Computed values

PBEsol predicts that the band of the Si-H stretch of SiH bonded to three Si (one mode per cell) at the reacting site before the step BH3(g) + H* → BH2* + H2(g) (at a surface Ge atom next to Si) on Si(001)-(2×1):H surface (cell covering 2.4 square nanometres) has an avg. bond length (stretching bonds) of 1.506 angstrom.
rev-vdW-DF2 gives the band of the Si-O stretch of OH bonded to Si (mixed with the motion of the slab's own bonds; the higher in wavenumber of 2 such; one mode per cell) at the reacting site after the step O-H* + SiMe2(NMe2)2 → O-SiMe2(NMe2)* + HNMe2 on α-cristobalite SiO2(101) with 4.9 single silanols per nm² (1.6 nm² cell) (remark: the product may have lower forms) an avg. bond length (stretching bonds) of 1.629 angstrom.